First-principles data

F out-diffusion at the Ni/Si-terminated NiSi(111) surface, axis order b < a < c, weakest-bound atom of the adsorbed F layer, 5.2 nm⁻² or 4 per cell, with the others on the surface, most stable site (depth 2.15–4.3 Å) to most stable site (depth ≤ 2.15 Å)
functional: rev-vdW-DF2
remark: not checked against measurements
overall activation energy (no ZPE): 0.77 eV
ΔE_ZPE (transition state minus initial state): -0.01 eV

AlN(0001) with F:Al(top) = 3:4, ligand transfer F* + Hacac → acac* + HF, which hands acac to a top Al atom (originally bonded to 3 N and 3 F), cell area 1.33 nm²
functional: HSE06-D3(BJ)//r2SCAN+rVV10
remark: r2SCAN+rVV10 missed its lab check on barriers; a bond has opened before the start, over an unknown barrier; other bonds change too; the barrier may be largely the molecule's release from another site; the polar slab has an unscreened field; the product has a lower form
effective activation energy Ea,eff (largest uphill climb from any state to a later one, desorption included): 1.74 eV

hydroxylated anatase TiO2(001), with 4.7 terminal OH per nm², reaction O-H* + Ta(NMe2)5 → O-Ta(NMe2)4* + HNMe2 (first ligand exchange), 1.28 nm² cell
functional: HSE06-D3(BJ)//r2SCAN+rVV10
remark: r2SCAN+rVV10 missed its lab check on barriers; no saddle was found; the barrier from the intact adsorbed state is unknown
maximum uphill energy along the full pathway through desorption, from any state to any later one: 0.72 eV

fluorinated monoclinic HfO₂(-111) surface at a F coverage of 18.3 nm⁻², ligand transfer F* + Zn(CH3)2 → CH3* + ZnF(CH3), which hands CH3 to a top Hf atom (originally bonded to 5 F and 3 O), cell area 1.31 nm²
functional: ωB97M-V//r2SCAN+rVV10
remark: r2SCAN+rVV10 missed its lab check on barriers; a lower path may exist; a more strongly bound state lies off this path; the starting site has a lower form; the surface is metastable, as it has a lower form
effective activation energy Ea,eff (largest uphill climb from any state to a later one, desorption included): 1.65 eV

fivefold site of GaF₃(01-12), ligand transfer F* + NbCl5 → Cl* + NbFCl4, which hands Cl to a top Ga atom (originally bonded to 5 F), cell area 2.01 nm²
functional: r2SCAN+rVV10
remark: this method missed its lab check on barriers; a lower path may exist; a more strongly bound state lies off this path; no saddle was found; the ligand ends on another atom
effective activation energy Ea,eff (largest uphill climb from any state to a later one, desorption included): 1.35 eV

amorphous-phase Al₂O₃, θ(F) = 7.2 nm⁻², ligand transfer F* + Al(C2H5)3 → C2H5* + AlF(C2H5)2, which hands C2H5 to a top Al atom (originally bonded to 2 O and 2 F), cell area 1.11 nm²
functional: RPBE//r2SCAN+rVV10
remark: r2SCAN+rVV10 missed its lab check on barriers; a higher saddle may lie on the way; a more strongly bound state lies off this path; one patch of a glass that a learned potential made; the surface is metastable, as it has a lower form
effective activation energy Ea,eff (largest uphill climb from any state to a later one, desorption included): 0.60 eV

hydrogen-terminated 4H-SiC(0001) with one Si-H bond per top-layer Si atom, etch step (*C)3Si• + XeF2(g) → (*C)3SiF + XeF(g) (the dangling bond taking F from XeF2), in-plane cell area of 0.98 nm²
functional: rev-vdW-DF2//r2SCAN+rVV10
remark: r2SCAN+rVV10 missed its lab check on barriers; no saddle was found; on the hexagonally stacked one of this polytype's two terraces; semilocal DFT tends to lower or remove radicals' barriers
largest forward energy span between any two states of the reaction profile, including desorption: 0.13 eV

(110) face of GaAs with no preadsorbed species, etch step (*As)2(*AsH)GaBr → the surface without it + GaBr(g) (GaBr leaving; once the site has reacted with 1 HBr), in-plane cell area of 1.35 nm²
functional: RPBE//r2SCAN+rVV10
remark: not checked against measurements; a spin crossing wasn't calculated; it's only for a move to another site; the saddle may be that of another motion
largest forward energy span between any two states of the reaction profile, including desorption: 2.10 eV

fluorinated C-type Y₂O₃(111), 9.3 F per nm², etch step *YF2 + *O + HF(g) + H2O(g) → *YF2-F + *O-H + H2O(g) (HF splitting its H-F bond over YF2 and O, with H2O as the proton's relay), site Y initially bonded to O at 2.20, 2.22, 2.28, 2.33 Å and F at 2.29, 2.38 Å, 1.94 nm² cell
functional: RPBE//r2SCAN+rVV10
remark: not checked against measurements; no saddle was found; the barrier from the intact adsorbed state is unknown; the surface has many forms, and lower ones may exist
largest forward energy span between any two states of the reaction profile, including desorption: 0.36 eV

W(110) + 0.9 F nm⁻² (terrace), etch step *WOF + *F → WOF2(g) (the W is an adatom, and takes F from the terrace), cell area 1.13 nm²
functional: RPBE//r2SCAN+rVV10
remark: not checked against measurements; a higher saddle may lie on the way; a structure isn't fully relaxed; its electronic state is in doubt; the open-shell product is less sure
effective activation energy Ea,eff (largest uphill climb from any state to a later one, desorption included): 3.82 eV

N out-diffusion at the Al/Ru-terminated RuAl(110) surface, 5.3 N/nm² adlayer (4/cell), weakest-bound atom, 2.15–4.3 Å deep → subsurface ≤ 2.15 Å deep, most stable site of each range, rest on the surface
functional: RPBE on rescaled rev-vdW-DF2 geometries
remark: not checked against measurements
overall activation energy (no ZPE): 1.79 eV

bare (110) surface of rutile GeO₂, etch step *Ge + *OH + HBr(g) → *Ge-Br + H2O(g) (HBr turning OH into H2O; once the site has reacted with 1 HBr), in-plane cell area of 1.07 nm²
functional: RPBE//r2SCAN+rVV10
remark: not checked against measurements; a better way to the gas may need less; sensitive to the slab's thickness
largest forward energy span between any two states of the reaction profile, including desorption: 1.20 eV

surface site with coordination number 5 on α-AlF₃(01-12), ligand transfer F* + Sn(acac)2 → acac* + SnF(acac), which hands acac to a top Al atom (originally bonded to 5 F), cell area 1.92 nm²
functional: HSE06-D3(BJ)//r2SCAN+rVV10
remark: r2SCAN+rVV10 missed its lab check on barriers; a higher saddle may lie on the way; a lower path may exist; a more strongly bound state lies off this path; the saddle covers only a later part of the step; the saddle may be that of another motion
effective activation energy Ea,eff (largest uphill climb from any state to a later one, desorption included): 1.00 eV

inward migration of atomic hydrogen at the (111) surface of palladium, 15.1 hydrogen adatoms per square nanometer (9 per cell), all left on the surface but the most weakly bound, which moves from its best buried site no deeper than 2.15 Å to its best site 2.15 to 4.3 Å deep
functional: RPBE on rescaled rev-vdW-DF2 geometries
remark: not checked against measurements
overall activation energy (no ZPE): 0.14 eV

(-111)-oriented β-ZrF₄ surface, ligand transfer F* + Al(CH3)3 → CH3* + AlF(CH3)2, which hands CH3 to a top Zr atom (originally bonded to 6 F), cell area 1.80 nm²
functional: r2SCAN+rVV10
remark: this method missed its lab check on barriers; a higher saddle may lie on the way; a lower path may exist; a more strongly bound state lies off this path
effective activation energy Ea,eff (largest uphill climb from any state to a later one, desorption included): 1.57 eV

outward C diffusion at the Ni-terminated (100) facet of δ-Ni₂Si, b < a < c convention, C at 1.9 atoms/nm², hopping from its ground-state site 2.15 to 4.3 Å deep to that within 2.15 Å
functional: BEEF-vdW on rescaled rev-vdW-DF2 geometries
remark: not checked against measurements; the saddle leads to a state with a displaced host atom
overall activation energy (no ZPE): 0.65 eV

outward diffusion of F at the Co/Si-terminated CoSi2(110) surface, the most weakly bound atom of an adsorbed layer of 9.9 F atoms/nm² (8 per cell), with the others left on the surface, from its most stable site 2.15 to 4.3 Å deep to that up to 2.15 Å deep
functional: BEEF-vdW on rescaled rev-vdW-DF2 geometries
remark: not checked against measurements; the shallow and deep sites lie at nearly one depth; the layer reconstructs the surface, and other reconstructions may be lower; a host atom moved far off its site
overall activation energy (no ZPE): 0.61 eV

(100) surface of Si₀.₅Ge₀.₅ in the 2×1 reconstruction with one H at each end of every dimer, etch step (*Ge)2(*SiH)Ge• + CF3I(g) → (*Ge)2(*SiH)GeI + CF3(g) (the dangling bond taking I from CF3I), in-plane cell area of 1.22 nm²
functional: HSE06-D3(BJ)//r2SCAN+rVV10
remark: this method missed its lab check on barriers; no saddle was found; one random arrangement of the alloy; semilocal DFT tends to lower or remove radicals' barriers; the barrier from the intact adsorbed state is unknown
largest forward energy span between any two states of the reaction profile, including desorption: 0.12 eV

inward transport of atomic oxygen at the PtSi (011) facet terminated by silicon, lattice parameters b < a < c, 1.3 O atoms per nm², most stable surface site → most stable site 0–2.37 Å deep
functional: r2SCAN+rVV10 on rescaled rev-vdW-DF2 geometries
remark: not checked against measurements; metastable, as a structure with a displaced host atom lies lower; the saddle leads to a state with a displaced host atom
overall activation energy (no ZPE): 2.75 eV

LiF(100), ligand transfer F* + SiCl(CH3)3 → Cl* + SiF(CH3)3, which hands Cl to a top Li atom (originally bonded to 5 F), 1.18 nm² cell
functional: RPBE//r2SCAN+rVV10
remark: r2SCAN+rVV10 missed its lab check on barriers; the product has a lower form
effective activation energy Ea,eff (largest uphill climb from any state to a later one, desorption included): 1.85 eV

inward migration of atomic fluorine at the (110) surface of copper, 1.8 F atoms/nm², from the most stable surface site to the most stable site 2.15–4.3 Å below the surface
functional: RPBE on rescaled rev-vdW-DF2 geometries
remark: not checked against measurements; has an imaginary mode, so a lower structure may lie near; a whole plane shifted sideways, so it may depend on the slab's size; the saddle leads to a state with a displaced host atom
overall activation energy (no ZPE): 3.19 eV

fluorinated (10-10) facet of wurtzite-phase ZnO carrying 11.9 F per square nanometre, ligand transfer F* + Zn(C2H5)2 → C2H5* + ZnF(C2H5), which hands C2H5 to a top Zn atom (originally bonded to 4 F and 1 O), cell area 1.34 nm²
functional: rev-vdW-DF2//r2SCAN+rVV10
remark: r2SCAN+rVV10 missed its lab check on barriers; a more strongly bound state lies off this path; its electronic state is in doubt; other bonds change too; the saddle may be that of another motion; the surface is metastable, as it has a lower form
effective activation energy Ea,eff (largest uphill climb from any state to a later one, desorption included): 0.73 eV

inward H diffusion at stepped Rh(211), 1.4 H atoms per nm², from the lowest-energy adsorption site to the lowest-energy subsurface site at depth ≤ 2.15 Å
functional: BEEF-vdW on rescaled rev-vdW-DF2 geometries
remark: the same calculation in rev-vdW-DF2 missed its lab check
overall activation energy (no ZPE): 0.81 eV

Si(100)-(2×1) with a monolayer of hydrogen (one H on every dimerized Si), reaction Si-H* + Sn(iPr)(NMe2)3 → Si-Sn(iPr)(NMe2)2* + HNMe2 (ligand exchange on a hydrogen-ended surface), simulation cell of area 1.18 nm²
functional: rev-vdW-DF2//r2SCAN+rVV10
remark: not checked against measurements; includes a rearrangement after desorption
maximum rise in energy from any state to a later one on the full reaction and desorption profile: 0.30 eV

amorphous InGaZnO₄ surface bearing 6.9 OH groups per nm², reaction O-H* + O-Mg(C5H5)* → (O)2Mg* + CpH (later ligand exchange; following O-H* + MgCp2 → O-Mg(C5H5)* + CpH; the grafted Mg is bonded to one O and one OH of the surface), surface supercell of 1.16 nm²
functional: HSE06-D3(BJ)//r2SCAN+rVV10
remark: r2SCAN+rVV10 missed its lab check on barriers; may be largely strain; one patch of a glass that a learned potential made; the path ends above the lowest product, and the step's own rise may be far lower
maximum uphill energy along the full pathway through desorption, from any state to any later one: 1.29 eV

α-cristobalite SiO₂(101) with 4.9 ≡Si-OH per nm² (one OH per surface Si bearing it), etch step (*O)3SiF + HF(g) + NH3(g) → (*O)2SiF2 + *OH + NH3(g) (HF breaking the Si-O back bond, with NH3 as the proton's relay), cell area 1.63 nm²
functional: HSE06-D3(BJ)//r2SCAN+rVV10
remark: r2SCAN+rVV10 missed its lab check on barriers; a better way to the gas may need less
effective activation energy Ea,eff (largest uphill climb from any state to a later one, desorption included): 1.78 eV

Ge(110) covered by 1 ML H (one per top Ge atom), etch step (*Ge)GeH3 + H(g) → *Ge• + GeH4(g) (H• breaking the last Ge-Ge back bond; once the site has reacted with 2 H2), cell area 1.36 nm²
functional: rev-vdW-DF2//r2SCAN+rVV10
remark: r2SCAN+rVV10 missed its lab check on barriers; no saddle was found; semilocal DFT tends to lower or remove radicals' barriers
effective activation energy Ea,eff (largest uphill climb from any state to a later one, desorption included): 0.23 eV

H diffusing outward at the Mo(111) surface, 9.7 H/nm² adlayer (5/cell), weakest-bound atom, 2.15–4.3 Å deep → subsurface ≤ 2.15 Å deep, most stable site of each range, rest on the surface
functional: RPBE on rescaled rev-vdW-DF2 geometries
remark: not checked against measurements
overall activation energy (no ZPE): 0.17 eV

P diffusing outward at the Nb(110) surface, 1.6 phosphorus atoms per square nanometre, from its most stable site 2.15 to 4.3 Å down to its most stable site on the surface
functional: BEEF-vdW on rescaled rev-vdW-DF2 geometries
remark: not checked against measurements
overall activation energy (no ZPE): 1.43 eV

(110)-oriented GaSb with a clean surface, etch step *Ga + *SbH2 + HF(g) → *Ga-F + SbH3(g) (HF turning SbH2 into SbH3; once the site has reacted with 2 HF), cell area 1.58 nm²
functional: ωB97M-V//r2SCAN+rVV10
remark: not checked against measurements; a better way to the gas may need less; a higher saddle may lie on the way; the reference surface relaxed to a lower form
effective activation energy Ea,eff (largest uphill climb from any state to a later one, desorption included): 1.60 eV

outward migration of atomic nitrogen at the silicon-terminated (10-12) surface of TaSi₂, subsurface (up to 2.15 Å deep) → surface, most stable site of each, for the weakest-bound N at 4.9 atoms/nm² (5/cell), others still adsorbed
functional: BEEF-vdW on rescaled rev-vdW-DF2 geometries
remark: not checked against measurements
overall activation energy (no ZPE): 0.41 eV

bare TiO₂-terminated tetragonal SrTiO₃(001), etch step *OH + *OH → *O + H2O(g) (H2O forming from OH and a neighbouring OH; once the site has reacted with 2 HF), cell area 1.21 nm²
functional: ωB97M-V//r2SCAN+rVV10
remark: not checked against measurements; a higher saddle may lie on the way; the initial surface may have a lower form
effective activation energy Ea,eff (largest uphill climb from any state to a later one, desorption included): 1.38 eV